* Ba2Ag5Zn4 (C2/m): r²SCAN unscreened free-carrier plasma energy ħω_p 3.29 eV, minimum principal-axis bare plasma energy ħω_p,min 2.67 eV, lowest plasmon frequency 7.76 eV, Q_LSP (−ε′/ε″) at 633 nm 0.71, solar absorptance of an opaque sample 33 %, VLT (10 nm film) 33 %
* CsGdHgSe3 (Cmcm): HSE06 calculated VBM–CBM gap 2.35 eV; vs experiment: band gap 2.53 eV (orthorhombic, single crystal, (001) face)
* CaRuGe (P4/nmm): r²SCAN bulk modulus B 71 GPa
* LaPd6In6 (Immm): r²SCAN ε′(633 nm) -3.7, imaginary part of the dielectric constant at a wavelength of 633 nm 19